{"compound": "TiN", "space_group": "Fm-3m", "system": "under (111)[-1-12] shear, all other stress components relaxed", "method": "r2SCAN meta-GGA", "remark": "past the first instability in r2SCAN", "true shear stress (at 17.5% shear strain) [GPa]": 28.4, "true shear stress (at 21% shear strain) [GPa]": 30.4, "true shear stress (at 24.5% shear strain) [GPa]": 31.0, "true shear stress (at 28% shear strain) [GPa]": 30.2}
{"compound": "SiC", "space_group": "P6_3mc", "system": "4H, relaxed (pure) shear in the (11-20)[0001] system", "method": "r2SCAN meta-GGA", "true shear stress (at 21% shear strain) [GPa]": 33.0, "true shear stress (at 24.5% shear strain) [GPa]": 37.1, "true shear stress (at 28% shear strain) [GPa]": 40.5, "true shear stress (at 31.5% shear strain) [GPa]": 43.3}
{"compound": "GaAs", "space_group": "F-43m", "system": "under (111)[11-2] shear, all other stress components relaxed", "method": "RPBE", "true shear stress (at 21% shear strain) [GPa]": 4.64, "true shear stress (at 24.5% shear strain) [GPa]": 4.98, "true shear stress (at 28% shear strain) [GPa]": 5.20, "true shear stress (at 31.5% shear strain) [GPa]": 5.26, "true shear stress (at 35% shear strain) [GPa]": 5.23, "true shear stress (at 38.5% shear strain) [GPa]": 5.16}
{"compound": "GaN", "space_group": "P6_3mc", "system": "hexagonal wurtzite, hydrostatic pressure held at 4 GPa, shear in the (0001)[1-100] system, other stresses kept at their hydrostatic values, stress and strain zeroed after pressurization", "method": "RPBE", "true shear stress (at 1.4% shear strain) [GPa]": 1.23, "true shear stress (at 3.5% shear strain) [GPa]": 3.06, "true shear stress (at 7% shear strain) [GPa]": 6.00, "true shear stress (at 10.5% shear strain) [GPa]": 8.76, "true shear stress (at 14% shear strain) [GPa]": 11.3, "true shear stress (at 17.5% shear strain) [GPa]": 13.5}